Calculations on Sr$_{3}$Sc$_{2}$O$_{5}$Te (P4/mmm, No. 123) with r²SCAN yield a median photon energy hν for optical transitions of 6.836 eV.
With r²SCAN, we obtain for YAuO$_{2}$ (R$\bar{3}$m, No. 166) (remark: doubtful: two programs disagree under PBEsol) a median photon energy hν for optical transitions of 6.663 eV.